compound	symmetry	functional	ε_2 at 3 eV excluding the intraband (Drude) term	ε_2 at 5 eV excluding the intraband (Drude) term
ScIrGa5	P4/mmm	r2SCAN	14	11